According to B2GP-PLYP-D3(BJ)//ωB97X-D3(BJ), gaseous IrOF3⁻ (quartet, anion of: trifluorooxoiridium) (remark: a ground state's spin is unsure) has an electronic energy of the doublet relative to the quartet of -0.24 eV.